Simulation summary

P on Si's site next to interstitial H in alpha-quartz SiO2 (P3221) (charge -1, spin 1/2, about C1 symmetry, nucleus: O with 2 Si at 1.61 Å, 3.78 Å from the atom with the most spin) was studied in HSE06 (remark: this charge is never the stable one), where its ¹⁷O hyperfine coupling (A_xx + A_yy + A_zz)/3 equals -5.55 MHz, its ¹⁷O anisotropic hfi parameter (A∥ − a)/2 equals -0.62 MHz, its ¹⁷O nuclear quadrupole coupling e²Qq/h equals -5.47 MHz, its asymmetry parameter η equals 0.16, its spin-up minus spin-down electron count in the atom's Voronoi cell equals 0.014 electrons and its s-projected spin magnetization within the atom's PAW sphere equals 0.001 electrons.